Calculated properties

gaseous ReO2Me⁺, doublet, cation of: methyldioxorhenium | ωB97X-D3(BJ) | Hirshfeld charge on the Re atom 1.08 e | Hirshfeld charge on each O atom -0.13 e | Hirshfeld charge on the methyl ligand 0.18 e | Hirshfeld spin population on the Re atom 0.86 | Hirshfeld spin population on each O atom 0.06 | Hirshfeld spin population on the methyl ligand 0.02
bond scission in a free C2F5Br molecule to form CF2Br and CF3, parent molecule: bromopentafluoroethane | ωB97M-V//ωB97X-D3(BJ) (remark: not checked against measurements) | bond dissociation energy at 0 K 4.00 eV
gas-phase dissociative ionization e⁻ + TaF4(SMe) → TaF3(SMe) + F⁺ + 2 e⁻ | PBE0-D3(BJ)//ωB97X-D3(BJ) (remark: not checked against measurements) | thermochemical threshold energy at 0 K 23.24 eV
thermal ALD of Ni2Si on Ni-terminated δ-Ni2Si(100) (axes b < a < c) from Ni(Me-amd)2, then SiH2I2, doses: 10 Pa for 2 s then 100 Pa for 10 s, with 5 s purges, Me-amd: N,N'-dimethylacetamidinate | a mean-field microkinetic model on optB88-vdW//rev-vdW-DF2 (worse than guessing on published processes) (remark: this model missed its lab check; growth from the precursor alone may be false; the precursor already loosens a ligand as it lands; the model has no sink for the precursor's carbon, so any that stays limits growth; some by-products' volatility is assumed; saturation is unsure, as dense layers rebuild the surface; unlimited, CVD-like growth from an endless supply of gas, off the film's composition, with solid C favoured) | net Ni growth per cycle (100 °C) 500 atoms/nm² | net Si growth per cycle (100 °C) 1000 atoms/nm² | net Ni growth per cycle (200 °C) 76000 atoms/nm² | net Si growth per cycle (200 °C) 150000 atoms/nm² | net Ni growth per cycle (300 °C) 140000 atoms/nm² | net Si growth per cycle (300 °C) 28000 atoms/nm²
amorphous indium gallium oxide with an atomic In:Ga ratio of 1:5, O atom (neighbours Ga at 1.80 Å (which has 4 O), Ga at 1.80 Å (4 O); 2.68 Å from the defect) at an O vacancy holding one H (charge -1; as H on metal; the missing O was bonded to 3 Ga; nearest metals Ga at 1.6 Å, In at 1.8 Å, Ga at 2.1 Å, Ga at 3.1 Å and Ga at 3.4 Å) | r2SCAN (remark: such values missed their lab check; a learned potential made the glass; metals trap two of the electrons, and in HSE06 such forms are almost never as stable as charge +1) | quadrupole coupling C_Q of ¹⁷O 5.31 MHz | field-gradient asymmetry η 0.86
CuAu-type MgIn, at the r2SCAN equilibrium geometry | r2SCAN + Boltzmann transport with a constant mean free path (remark: not checked against measurements) | transverse orbital magnetoresistance Δρ/ρ (averaged over three axes, with field times mean free path at 100 T nm) 1.2 % | transverse orbital magnetoresistance Δρ/ρ (averaged over three axes, with field times mean free path at 1000 T nm) 24 % | longitudinal orbital magnetoresistance Δρ/ρ (averaged over three axes, with field times mean free path at 100 T nm) 0.41 % | longitudinal orbital magnetoresistance Δρ/ρ (averaged over three axes, with field times mean free path at 1000 T nm) 5.9 %
wurtzite ZnO (P63mc), Mg on Zn's site next to a vacancy of Zn, charge +1, spin 3/2, about Cs symmetry, nucleus: Zn with 4 O at 1.94 to 2.01 Å, 3.97 Å from the atom with the most spin, mean of 2 alike | HSE06 | quadrupole coupling eQVzz/h of ⁶⁷Zn 17.7 MHz | field-gradient asymmetry η 0.30 | net spin on the atom (in its Voronoi cell) 0.005 electrons | net s spin on the atom (in its PAW sphere) -0.005 electrons | net p spin on the atom (in its PAW sphere) -0.006 electrons | net d spin on the atom (in its PAW sphere) 0.016 electrons
atomic H adsorbed on Si-terminated C54-TiSi2(111) precovered with 3.7 N(CH3)2 per nm², 1.36 nm² cell | r2SCAN+rVV10//rev-vdW-DF2 (remark: the same calculation in rev-vdW-DF2 missed its lab check on clean surfaces) | formation energy (against H2(g)) -0.46 eV | change in adsorption energy from the clean surface (positive if weaker) -0.15 eV
alpha-gallium(III) nitride, Ni substitutional on Ga (Ni(Ga)), total magnetic moment 3 μB for q = 0 and 2 μB for q = -1 | HSE06 (remark: such values missed their lab check) | emission width at 0 K (electron capture at charge 0) 0.45 eV | emission width at 0 K (hole capture at charge -1) 0.43 eV
the reaction CHOH* → HCO* + H* on Ru(10-11) | harmonic transition-state theory on RPBE//rev-vdW-DF2 | log10 of the forward rate constant in s⁻¹ (200 °C) 7.1 | log10 of the forward rate constant in s⁻¹ (300 °C) 8.2 | log10 of the forward rate constant in s⁻¹ (400 °C) 9.0 | log10 of the backward rate constant in s⁻¹ (300 °C, per site at unit coverages) -0.3
bare TiN(100) versus methylated amorphous SiO2 (a model of SiOCH), with 2.8 Si-CH3 and 1.4 OH per nm², initial uptake of bis(ethylcyclopentadienyl)ruthenium after the inhibitor butylphosphonic acid (100 Pa; a layer with a one-molecule gap in each cell wherever it stays, which leaves SiOCH with none), 10 Pa precursor partial pressure | transition-state theory on rev-vdW-DF2//r2SCAN+rVV10 (no better than guessing on published processes) (remark: this method missed its lab check on sticking probabilities; first steps on ideal surfaces, not a film's selectivity; one patch of a glass that a learned potential made; the slab may have a lower form; this approach missed its lab check on selectivity; uptake on SiOCH may be too high; uptake on TiN(100) may be too low) | log10 of the uptake rate on TiN(100) over that on SiOCH (250 °C) -47.5 | log10 of the uptake rate on TiN(100) over that on SiOCH (350 °C) -40.5
gas-phase dissociative electron attachment e⁻ + InMe2(NEtMe) → InMe2⁻ + NEtMe | ωB97M-V//ωB97X-D3(BJ) (remark: not checked against measurements) | thermochemical threshold energy at 0 K 1.44 eV
H/Si0.5Ge0.5(100)-(2×1) with two H per dimer (one on each atom), band of the bend of GeH bonded to three Si (mixed with the bend of GeH bonded to Ge and two Si; 2 modes per cell) at the reacting site before the step Si-H* + MoO2Cl2 → Si-MoO2Cl* + HCl, cell area 1.2 nm² | r2SCAN+rVV10 (remark: one random arrangement of the alloy) | share of the named motion in the band 73 %
gas-phase reaction [SnI4]2 → 2 SnI4 | r2SCAN-D4//PBE0-D3(BJ) (remark: the dimer is a loose pair) | dissociation enthalpy at 298 K 11.7 kJ/mol
reaction Ir(EtCp)(chd)* → Ir(cyclo[CH2CHCHCHCHCH])(EtCp)* + H* on Ir(111) precovered with 7.4 O per nm², 1.61 nm² cell, chd: 1,3-cyclohexadiene | rev-vdW-DF2 (remark: this method missed its lab check on clean surfaces' barriers; any barrier to entering the layer is left out) | energy of the transition state relative to the gas-phase reactant -0.70 eV
Ta((CH3)3CN)(N(CH3)2)3(NH) adsorbed on N-terminated ε-TaN(10-11) | optB88-vdW//rev-vdW-DF2 (remark: the same calculation in rev-vdW-DF2 missed its lab check) | formation energy (against Ta(s), CH4(g), NH3(g) and H2(g)) 2.00 eV
a-SiO2 (4.1 OH/nm²), reaction O-H* + MoO2Cl2 → O-MoO2Cl* + HCl at a full inhibitor layer of benzotriazole (bound by benzotriazole + OH* → C6H4N3* + H2O; 2.1 per nm²), 1.45 nm² slab cell, gas phase at 10 Pa | transition-state theory on optB88-vdW//r2SCAN+rVV10 (remark: not checked against measurements; one patch of a glass that a learned potential made; the slab has a lower form; with estimated vibrations) | log10 of the net rate per site in s⁻¹, ignoring competing reactions (250 °C) -1.9 | log10 of the net rate per site in s⁻¹, ignoring competing reactions (400 °C) -1.5 | log10 of the net rate per site in s⁻¹, ignoring competing reactions (550 °C) -1.3
loss of one H atom from adsorbed CH3CCH to the Mo(321) surface, leaving CH2CCH* and H* | harmonic transition-state theory on rev-vdW-DF2 (remark: this method missed its lab check on barriers) | log10 of the forward rate constant in s⁻¹ (200 °C) 8.5 | log10 of the forward rate constant in s⁻¹ (300 °C) 9.3 | log10 of the forward rate constant in s⁻¹ (400 °C) 9.8 | log10 of the backward rate constant in s⁻¹ (300 °C, per site at unit coverages) 6.4 | log10 of the reaction probability per collision from the gas (300 °C) 0.0
nickel-doped ZrO2, monoclinic P21/c polymorph, 3.12% cation-site substitution, 1.56% of O sites vacant as compensation, zero pressure, one Zr31NiO63 SQS | r2SCAN+rVV10 | mean Bader charge of Ni 1.31 e | mean Bader charge of Zr 2.68 e | mean Bader charge of O -1.34 e
elemental silver (Ag) (Fm-3m), self-supporting film (orientation (111), thickness 1.9 nm), 8 ML thick | PBEsol on rescaled r2SCAN geometries | density of states at the Fermi level 0.283 states/(eV atom)
Ti(NH3)I4* → Ti(NH3)I3* + I* on N/Ti-terminated TiN(100) | optB88-vdW//rev-vdW-DF2 (remark: this method puts whole depositions too far uphill) | reaction energy (each species adsorbed separately) 0.20 eV
monoclinic HfO2(001) film on an amorphous SiO2 substrate, O atom (bonded to 1 Si at 1.61 Å and 2 Hf at 2.26 to 2.29 Å; 4.7 Å from the defect's centre; 0.2 Å into the monoclinic HfO2 from the interface) at an O vacancy with 2 La in place of 2 Hf beside it (charge 0; 0.9 Å into the monoclinic HfO2 from the interface) in a stack | PBEsol ΔSCF on HSE06 geometries (remark: atoms' shifts narrowly missed their lab check; one small model of the interface; includes a wider rearrangement of the stack) | core-level O 1s binding-energy shift (relative to the same atom without the defect) 0.09 eV | initial-state part of the O 1s shift (relative to the same atom without the defect) 0.10 eV | final-state (screening) part of the O 1s shift (relative to the same atom without the defect) -0.01 eV
amorphous 1:1:2 indium-gallium-zinc oxide, Zn atom (neighbours O at 1.82, 1.89 and 1.95 Å; nearest metal Zn at 2.68 Å; 3.0 Å from the defect) at an O vacancy (charge +2; the missing O was bonded to 2 In and 2 Zn; nearest metals Zn at 2.0 Å, In at 2.4 Å, In at 2.4 Å, Zn at 3.0 Å and Ga at 3.4 Å) | LAK ΔSCF on r2SCAN geometries (remark: not checked against measurements; a learned potential made the glass; includes a lasting rearrangement of the glass; without the cell's charged background, about 0.2 eV higher per unit of positive charge) | core-level Zn 2p binding-energy shift (relative to its element's mean in the defect-free film) 0.62 eV
molybdenum disilicide (MoSi2) (I4/mmm), self-supporting film (orientation (110), thickness 1.13 nm), 5 atomic planes, ordered array of 5.6 N adatoms per nm² on the upper surface | r2SCAN (remark: this method missed its lab check on elements' work functions) | work function (mean of the top and bottom faces) 4.55 eV
InGaZnO4 (amorphous, low density, 5.53 g/cm³), O atom (bonded to 1 In, 1 Ga and 2 Zn; 3.28 Å from the defect) at an O vacancy (charge 0; the missing O was bonded to 3 In; nearest metals In at 1.8 Å, In at 2.3 Å, In at 2.3 Å, Ga at 3.6 Å and Zn at 3.6 Å) | r2SCAN (remark: such values missed their lab check; a learned potential made the glass; the sign means little, as η is near 1) | quadrupole coupling C_Q of ¹⁷O 2.06 MHz | field-gradient asymmetry η 0.90
gaseous Cu(O2CH)2, name: bis(formato)copper | PBE0-D3(BJ)//ωB97X-D3(BJ) (remark: not checked against measurements; the double hybrid and the other functionals disagree) | vertical electron affinity 1.32 eV | adiabatic electron affinity (the anion is rearranged) 2.74 eV | anion vertical detachment energy (the anion is rearranged) 4.09 eV
gas-phase dissociative electron attachment e⁻ + Te(iPr)Cl → TeCl + iPr⁻ | PBE0-D3(BJ)//ωB97X-D3(BJ) (remark: not checked against measurements) | thermochemical threshold energy at 0 K 2.46 eV
gas-phase DEA reaction GeF2Br2 + e⁻ → GeF2Br + Br⁻ | PBE0-D3(BJ)//ωB97X-D3(BJ) (remark: not checked against measurements) | thermochemical threshold energy at 0 K -0.03 eV
perovskite-phase SrTiO3 with Hf occupying 1 of the Ti sites in 4 formula units, -1% biaxially strained (001) layer, P1 symmetry, pseudocubic setting with a ≤ b, single domain, fixed cell at 0 K | PBEsol (remark: the same calculation in r2SCAN+rVV10 missed its lab check; functionals give different space groups; for one orientation of the dopants; the cell is polar, so this may be a frozen ferroelectric's response; omits the quantum motion that keeps real SrTiO3 non-polar) | permittivity between fields of ±1 MV/cm (normal to the film) 46.6 | polarization induced by 1 MV/cm (normal to the film, in the stiffer sense) 3.94 μC/cm² | energy density stored at 1 MV/cm (normal to the film, in the stiffer sense) 1.98 J/cm³
Al2Y (Fd-3m), yttrium antisite on the aluminum site paired with aluminum interstitial, most stable configuration found | r2SCAN | relaxation volume (96-site supercell) 44.3 Å³
reaction Ti(CH3CH(CH3)O)4* → Ti(CH3CH(CH3)O)3(CH3C(CH3)O)* + H* on Al-terminated Al3Ti(110) precovered with 5.9 CH3 per nm², surface cell area 1.87 nm² | harmonic transition-state theory on optB88-vdW//rev-vdW-DF2 (remark: the same calculation in rev-vdW-DF2 missed its lab check on clean surfaces' barriers; an adsorbed state may be short-lived; the barrier may be too low, as DFT didn't follow the whole path; may be too fast, as any rise to the separated fragments isn't counted) | log10 of the forward rate constant in s⁻¹ (200 °C) -11.2 | log10 of the forward rate constant in s⁻¹ (300 °C) -8.0 | log10 of the forward rate constant in s⁻¹ (400 °C) -5.7
neutral Hg atom interacting with a second neutral Hg atom in vacuum, zero of energy at infinitely separated atoms, lowest electronic state obtained | scalar-relativistic r2SCAN (remark: not checked against measurements) | interaction energy (1.6 Å apart) 33.34 eV | interaction energy (1.8 Å apart) 14.39 eV | interaction energy (2 Å apart) 6.110 eV | interaction energy (2.2 Å apart) 2.520 eV | interaction energy (2.4 Å apart) 0.979 eV | interaction energy (2.6 Å apart) 0.327 eV